At the r2SCANh level, the Nb_{Se} defect in MgSeO4 [I-4, #82] (1 in every 8 substituted) shows a computed max. energy gap near EF of 4.860 eV, a computed energy gap between occupied and unoccupied states of 0.000 eV, a total spin moment ms of the cell of 1 Bohr magnetons and a largest single-site spin moment (m_max) of 0.249 Bohr magnetons.